Simulation summary

According to RPBE + transition-state theory with r2SCAN vibrations, the Si adatom on Ru/Si-terminated Pnma Ru2Si(010) (non-reconstructed surface) (remark: the same calculation in r2SCAN missed its lab check on pure metals' adatoms; this ideal face wouldn't be stable in equilibrium) has a log₁₀(D$_⊥$ / cm² s⁻¹) of the defect at 300 °C, perpendicular to [100] of -13.9.